First-principles data

Within RPBE, a Σ5 (210)[001] symmetric tilt boundary in fcc Cu containing interstitial C (areal density of 1 C per 0.14 nm² of interface, extension normal to the interface at 0 K, in-plane cell vectors frozen, 30-site bicrystal, minimum width 3.6 Å, interfaces 12 Å apart, strain relative to the C-free bicrystal length, tensile stress positive) (remark: not fully relaxed) is found to have a normal stress at 15% elongation of 8.9 GPa.